Computed values

When a top Hf atom (originally bonded to 6 F) carrying 2 I (the surface has 2 F fewer) on amorphous HfOF₂ (a-HfOF₂) (simulation cell with a 1.39 nm² cross-section parallel to the surface) is calculated with r²SCAN+rVV10 (remark: a state may be metastable; one site of one small amorphous model), the Bader charge of the Hf atom is 2.74 e, the total Bader charge on the ligands is -1.16 e, the Δz(Hf), outward positive is 0.33 Å, the shortest bond length between the Hf atom and the surface is 1.96 Å and the number of bonds anchoring the hafnium atom to the surface that remain is 3.

We ran HSE06 on substitutional Hf on the Mo site with an adjacent H adatom in freestanding single-layer 2H-MoTe₂ (remark: the same atoms are lower as another defect; such sites, shapes and spins missed their lab check) and found that its Bader (QTAIM) charge of the Hf atom, q = 0 is 1.66 e, its minimum H–Te distance for defect charge 0 is 1.85 Å, its Bader (QTAIM) charge of the H atom, q = 0 is -0.27 e, its total spin moment, charge state -1 is 0.0 μB, its minimum Hf–H distance for defect charge -1 is 1.97 Å and its Bader (QTAIM) charge of the Hf atom, q = -1 is 1.65 e.